{"formula": "Pm-3m CsCl(100) on Fm-3m NiO(100)", "xc": "r2SCAN+rVV10", "work of separation [J/m²]": 0.41, "shortest distance across [Å]": 2.49, "interface dipole [eV]": -0.48}
{"formula": "P-6m2 MoC(11-20)/P6_3/mmc LiNbO2(0001) interface", "xc": "r2SCAN+rVV10", "remark": "this method failed a lab check: work of separation", "work of separation [J/m²]": 1.67}
{"formula": "Imma BaAg2(011)/Pm-3m PrB6(111) interface", "xc": "r2SCAN+rVV10", "work of separation [J/m²]": 1.18, "shortest distance across [Å]": 2.36, "contact potential [eV]": -1.73}
{"formula": "AgZn in contact with AlN(0001)", "xc": "r2SCAN with HSE06 band edges", "remark": "this method failed its lab check", "electron barrier [eV]": 2.21, "hole barrier [eV]": 3.40}
{"formula": "Y5Si3 in contact with Si(111), with interfacial Au", "xc": "r2SCAN with HSE06 band edges", "remark": "this method failed its lab check", "electron barrier [eV]": 0.26, "hole barrier [eV]": 0.86}
{"formula": "I-42d AgGaTe2(101)/I-42d AgInSe2(101) heterojunction, fit 2", "xc": "r2SCAN+rVV10 with HSE06 band edges", "remark": "not checked against measurements", "valence offset (film less substrate) [eV]": 0.59, "conduction offset (film less substrate) [eV]": 0.77}
{"formula": "R-3m PdCoO2(01-12)/Ia-3 Gd2O3(110) interface", "xc": "r2SCAN+rVV10", "shortest distance across [Å]": 1.90, "interface dipole [eV]": 1.55}
{"formula": "F-43m ZnS(110)/P2_1/m HfSe3(001) heterojunction", "xc": "r2SCAN+rVV10 with HSE06 band edges", "valence offset (film less substrate) [eV]": -0.41, "conduction offset (film less substrate) [eV]": 2.17}
{"formula": "Pmc2_1 AlGaN2(100) [wurtzite (11-20)]/P-3m1 Cs2PtC2(10-10) interface", "xc": "r2SCAN+rVV10", "work of separation [J/m²]": 0.31, "shortest distance across [Å]": 3.45, "interface dipole [eV]": 1.14}
{"formula": "β-(Al0.25Ga0.75)2O3/β-Al1.25In0.25Ga0.5O3 heterojunction, pseudomorphic on β-Ga2O3(001)", "xc": "a dielectric-dependent hybrid+SOC", "electron barrier from the first layer into the second [eV]": 0.285, "calculated first layer's gap [eV]": 5.391, "calculated second layer's gap [eV]": 5.923}
{"formula": "BaSi in contact with Si(110), with interfacial In", "xc": "r2SCAN with HSE06 band edges", "remark": "this method failed its lab check", "electron barrier [eV]": 0.59, "hole barrier [eV]": 0.53}
{"formula": "P2_1/m Nb2Se3(10-1)/P2_1/c HfO2(10-1) interface", "xc": "r2SCAN+rVV10", "remark": "this method failed a lab check: work of separation", "work of separation [J/m²]": 0.60}
{"formula": "TiB(210)/Pt(001) interface", "xc": "r2SCAN+rVV10", "remark": "this method failed its lab check", "work of separation [J/m²]": 5.52, "work of adhesion (at most twice the metal's surface energy) [J/m²]": 5.00, "contact angle [degrees]": 0}
{"formula": "Nb3Au in contact with diamond(111)", "xc": "r2SCAN with HSE06 band edges", "remark": "this method failed its lab check", "electron barrier [eV]": 4.00, "hole barrier [eV]": 1.29}
{"formula": "Ia-3 Dy2O3(110)/Pm-3m SrTiO3(110) interface", "xc": "r2SCAN+rVV10", "work of separation [J/m²]": 1.37, "shortest distance across [Å]": 2.17, "interface dipole [eV]": -0.56}
{"formula": "P63/mcm Sc5Si3(0001) on R-3c Al2O3(0001)", "xc": "r2SCAN+rVV10", "remark": "this method failed a lab check: work of separation", "work of separation [J/m²]": 2.86}
{"formula": "Gd5Si3 in contact with AlN(0001)", "xc": "r2SCAN with HSE06 band edges", "remark": "this method failed its lab check; 4f levels left out", "electron barrier [eV]": 2.18, "hole barrier [eV]": 3.43}
{"formula": "SnS/PtTeS heterobilayer", "xc": "r2SCAN+rVV10 with HSE06 band edges", "remark": "unreliable, as it has next to no gap", "electron barrier from the lower sheet into the upper [eV]": 1.582}
{"formula": "Fm-3m ScSe(100) on I4/m Hf5Te4(110)", "xc": "r2SCAN+rVV10", "work of separation [J/m²]": 0.84, "shortest distance across [Å]": 2.76, "contact potential [eV]": -0.09}
{"formula": "Zr0.8Ti0.2O1.22N0.52/GaN", "xc": "r2SCAN meta-GGA", "remark": "a learned potential made the glass", "insulator density [g/cm³]": 5.111, "insulator's optical permittivity": 5.788}
{"formula": "P6/mmm LaGa2(0001)/P4/mbm Nb3Si2(111) interface", "xc": "r2SCAN+rVV10", "work of separation [J/m²]": 3.16, "shortest distance across [Å]": 2.38, "contact potential [eV]": 0.28}
{"formula": "V3Si on Si(001), with segregated In", "xc": "r2SCAN with HSE06 band edges", "remark": "this method failed its lab check", "electron barrier [eV]": 0.54, "hole barrier [eV]": 0.58}
{"formula": "corundum-type Ga2O3(11−20)/AgMg(110) interface", "xc": "r2SCAN+rVV10", "spacing [Å]": 1.70}
{"formula": "R-3m PtCoO2(01-12) contact on R3m RbIO3(11-20)", "xc": "r2SCAN+rVV10 with HSE06 band edges", "remark": "this method failed a lab check: a barrier's change between two metals on one substrate", "electron barrier [eV]": 0.65, "hole barrier [eV]": 2.94}